Computed values

We ran TASK on ordered ZnSn0.5Si0.5Sb0.5P1.5 (P1) and found that its calculated Eg^dir is 1.597 eV.
We ran MS-B86bl on MgPd5Se (magnesium palladium selenide) (P4/mmm) and found that its volume is 16 Å^3/atom.